Computed values

According to r²SCAN, Na$_{2}$LuMoO$_{4}$(PO$_{4}$) (Ibca) has a calculated min. direct gap of 4.55 eV.